crystal  symmetry  system  method  remark  result  experiment
LaRhBN(001) slab  P4/nmm, #129  slab thickness = 14.9 Å  r²SCAN+SOC  -  workfunction 1.75 eV  -
V5P3  P63/mcm  Sb substituting for P, 1 in 12  r²SCAN  -  lattice parameter along the a axis 6.982 Å; c-axis lattice parameter 4.819 Å; average bond length at the dopant site (11 nearest neighbors) 2.664 Å; per-atom volume change ΔV/V0 3.056 %  -
Ca2Pd6Ga(001) slab  C2/m, #12  slab thickness = 11.7 Å  r²SCAN  -  workfunction 4.81 eV  -
TaMoSe4  Pmma, #51  -  r²SCAN+D3(BJ)  -  lattice parameter along the a axis 12.91 Å; lattice parameter b 3.381 Å; c-axis lattice parameter 5.864 Å  -
Sc3AsTe3  P21/m  neutral As vacancy, 28-atom cell  vdW-DF2  -  density of electronic states g(E) within roughly 0.4 eV on either side of the Fermi level 0.330 states/eV per atom  -
InAl2Ga2P3As2  Cm, #8  -  PET-MAD-S 1.6 (machine-learned potential)  -  longitudinal wave speed cL in a polycrystal 5.513 km/s; polycrystalline shear wave velocity 3.144 km/s; Debye temperature from elastic constants 369.2 K  -
ScAgSn(10-10) slab  P6_3mc, #186  slab thickness = 15.8 Å  DFT-LDA  -  density of electronic states g(E) within roughly 0.2 eV on either side of the Fermi level 0.470 states/eV per atom  -
CdZnSi2As4  I-4, #82  Ag dopant on a Cd site, 1-in-5 replacement  optB88-vdW  doubtful: it includes the strain energy of another functional's geometry  ΔE_sub 1.07 eV  -
CsAgPbF6  P312  Ga substituting for Pb, 25% Ga  DD-r²SCANH  doubtful  calculated maximum gap around the Fermi energy 2.648 eV  -
RuRh3  -  (100) film, thickness ≈ 8 Å  v2-sregTM  -  density of electronic states g(E) within roughly 0.2 eV on either side of the Fermi level 1.682 states/eV per atom  -
InAl4N2P3  R3m, #160  As dopant on a P site (site 2 of 3), x_As = 4.76%  vdW-DF-C09  -  calculated HOMO-LUMO gap 0.000 eV  -
Ba2SrZn  -  (110) film, approx. thickness 8 Å, Rb instead of the outermost Ba  r²SCAN  -  workfunction 2.15 eV  -
In4GaAl2P7  Imm2  neutral Al vacancy (site 1 of 2), 28-atom cell  GGA-PBEsol  doubtful  total magnetic moment per cell 0.493 μ_B; maximum site-projected spin moment 0.061 μ_B  -
YTiNO2  I2_12_12_1, #24  neutral O self-interstitial, 40-atom cell, chemical potentials of the pure elements  r²SCAN  -  formation enthalpy 1.20 eV  -
KOsF6  R-3  (11-20) surface, 11.3 Å film  r²SCAN  -  maximum site-projected spin moment 2.286 μ_B  -
fluorite-type RaF2  -  -  PET-MAD-S 1.6+D3(BJ) (machine-learned potential)  -  formation energy -4.10 eV per atom  -
HgTe  F-43m  -  PBEsol0  -  calculated maximum gap around the Fermi energy 0.805 eV; calculated HOMO-LUMO gap 0.805 eV  band gap 0.0 eV (300 K)
Au4ZnGe(010) slab  Fddd, #70  slab thickness = 6.7 Å  GGA-PBEsol  -  density of electronic states g(E) within roughly 0.2 eV on either side of the Fermi level 0.447 states/eV per atom  -
Pd3S2(10-11) slab  R32, #155  slab thickness = 8.7 Å  GGA-PBEsol  -  density of electronic states g(E) within roughly 0.2 eV on either side of the Fermi level 0.434 states/eV per atom  -
Zr4Ag  I4/mmm, #139  neutral C interstitial, supercell of 25 atoms, under zirconium-rich conditions  OFR2  doubtful: it includes the strain energy of another functional's geometry  formation enthalpy -1.65 eV  -
Hf2Pd9Sn  P4/mmm, #123  Ag dopant on a Pd site (site 1 of 4), 1-in-18 replacement  PET-OMat-S (machine-learned potential)  -  ΔE_sub 0.98 eV  -
monazite-type LaAsO4  P21/c  -  HSE  -  calculated maximum gap around the Fermi energy 6.408 eV; calculated HOMO-LUMO gap 6.408 eV  -
La6As2P3S  P-1  C substituting for P (site 2 of 2), 1 in 9  GGA-PBEsol  -  density of electronic states g(E) within roughly 0.4 eV on either side of the Fermi level 0.210 states/eV per atom  -
CrBr2(001) slab  P4_2/mnm, #136  slab thickness = 3.7 Å  r²SCAN  -  γ_surf 0.24 J/m^2  -
Sn4GeSSe9  P1, #1  neutral S self-interstitial, simulation box of 30 atoms  HSE06+D3(BJ)  doubtful  total magnetic moment per cell 0.497 μ_B; maximum site-projected spin moment 0.081 μ_B  -
Au5Ag2Cu  C2/m, #12  neutral Ag-on-Au antisite defect (next to 8 Au and 4 Cu), simulation box of 32 atoms  HSE  -  density of electronic states g(E) within roughly 0.4 eV on either side of the Fermi level 0.242 states/eV per atom  -
Hf6TiN7  R-3m, #166  -  vdW-DF-cx  -  density of electronic states g(E) within roughly 0.4 eV on either side of the Fermi level 0.319 states/eV per atom  -
K2SCl6  Fm-3m, #225  neutral Cl-on-S antisite defect, simulation box of 36 atoms  DFT-LDA  doubtful: the moment doesn't fit the electron count, so bands are partly filled on this k-mesh  total magnetic moment per cell 0.750 μ_B; maximum site-projected spin moment 0.275 μ_B  -
SrMg2Ag2Sn2  R-3m  (10-10) surface, 4.1 Å film  GGA-PBEsol  doubtful  density of electronic states g(E) within roughly 0.2 eV on either side of the Fermi level 0.426 states/eV per atom  -
Zr3Ag5  -  (110) film, about 7 Å thick, with Zn for the outermost Ag  HSE  -  workfunction 3.94 eV  -
Mn2Co2SiGe(11-20) slab  P-6m2, #187  slab thickness = 7.9 Å  GGA-PBEsol  -  mean NN distance 2.357 Å; slab thickness between the outermost nuclei 6.449 Å; closest atom–atom distance 2.245 Å  -
Ti5VN3  Cmmm  C substituting for N (site 4 of 4), 1 in 12  SOGGA11  -  ΔE_sub 1.49 eV  -